Computed values

LaYAg2 (Fm-3m), (110) surface, 10.4 Å film
functional: r2SCAN
surface energy γ: 0.91 J/m²